Calculations on I⁻ production by DEA to gas-phase SiHFI2 with SiHFI as the neutral fragment with PBE0-D3(BJ)//ωB97X-D3(BJ) (remark: not checked against measurements) yield a 0 K thermochemical threshold energy of 0.16 eV.
Calculations on the gas-phase dissociative ionization e⁻ + LaCl3(OMe2) → LaCl2(OMe2) + Cl⁺ + 2 e⁻ with r2SCAN-D4//ωB97X-D3(BJ) (remark: not checked against measurements) yield a 0 K thermochemical threshold energy of 18.53 eV.